| crystal | theory | remark | thermochemical reaction threshold ΔE(0 K) [eV] |
|---|---|---|---|
| dissociative electron ionisation of an isolated Mo(CO)(N₂) molecule into Mo(CO)⁺, neutral N₂ and 2 outgoing electrons | PBE0-D3(BJ)//ωB97X-D3(BJ) | not checked against measurements; a ground state's spin is unsure | 7.36 |
| gas-phase dissociative ionization e⁻ + AlMe2(CF3) → AlMe(CF3)⁺ (rearranged) + CH3 + 2 e⁻ | r²SCAN-D4//ωB97X-D3(BJ) | not checked against measurements | 9.26 |